Compound & Space group & Theory & Result \\
\hline
intermetallic Cu$_6$AuAl & P$\bar{6}$m2, #187 & DFT (r2SCAN) & nearest neighbours (Cu–Cu) 2.51 Å; nearest neighbours (Cu–Al) 2.61 Å; nearest neighbours (Cu–Au) 2.62 Å \\
palladium selenide (Pd$_2$Se) & C2/c, #15 & DFT (r2SCAN) & electrons per atom (filled shells, Pd 4d) 9.2; band centre from the Fermi level (filled shells, Pd 4d) -2.80 eV; electrons per atom (filled shells, Se 4p) 4.2; band centre from the Fermi level (filled shells, Se 4p) -4.70 eV \\
intermetallic MnNiIrGa & I$\bar{4}$m2, #119 & DFT (r2SCAN) & reflectance (450 nm) 58 %; reflectance (550 nm) 61 %; reflectance (633 nm) 62 %; reflectance (650 nm) 61 % \\
SrPbBi$_2$TiNb$_2$O$_{12}$ & I4mm, #107 & r²SCAN shifted to the HSE06 gap & calculated onset above band gap 1.46 eV; onset of direct absorption at 10 per μm 4.35 eV; direct absorption at 589 nm 0.00 per μm; efficiency of an ideal solar cell 0.5 μm thick by direct absorption 0.3 % \\
thallium neodymium yttrium selenide (Tl$_3$NdY$_2$Se$_6$) & C2/m, #12 & r²SCAN+rVV10 & volume 29 Å³/atom \\
NbAgZn2 & P4/mmm & DFT (r2SCAN) & field gradient Vzz (Zn) -1.71 ×10²¹ V/m²; field gradient's asymmetry (Zn) 0.00; quadrupole coupling size (Zn) 5.05 MHz; highest NQR line (Zn) 1.51 MHz \\
copper cobalt chromium oxide (CuCoCrO$_4$) & P4$_1$22, #91 & r²SCAN+U & energy above hull 57 meV/atom; density 5.52 g/cm³ \\
AgBePO$_4$ & I$\bar{4}$, #82 & DFT (r2SCAN) & mean Bader charge (Ag) 0.71 e; mean Bader charge (Be) 1.78 e; mean Bader charge (P) 3.89 e; mean Bader charge (O) -1.60 e \\
Cs3SrAs2O6 & P-3m1 & DFT (r2SCAN) & plasma frequency 0.87 eV; rms Fermi velocity 1.21 ×10⁵ m/s; resistivity times mean free path 85.1 ×10⁻¹⁶ Ω m²; lowest plasma frequency 0.74 eV; highest plasma frequency 1.07 eV; resistivity times mean free path along best axis 59.4 ×10⁻¹⁶ Ω m² \\
FrRbSO4 & P3m1 & r²SCAN shifted to the HSE06 gap & onset of direct absorption at 1 per μm 7.97 eV; calculated onset above band gap 1.61 eV; onset of direct absorption at 10 per μm 8.25 eV; direct absorption at 589 nm 0.00 per μm; efficiency of an ideal solar cell 0.5 μm thick by direct absorption 0.0 % \\
intermetallic Sc$_6$CuSn$_2$ & P$\bar{6}$2m, #189 & DFT (r2SCAN) & unscreened plasma energy of free electrons 2.89 eV; least unscreened plasma energy over polarisations 1.44 eV; lowest plasmon 13.91 eV; sunlight absorbed by an opaque piece 50 %; daylight through a 10 nm film 34 %; width of hyperbolic range 0.00 eV \\
Sr$_2$ClF$_3$ & P$\bar{3}$m1, #164 & DFT (r2SCAN) & mean electron mass 0.51 m_e \\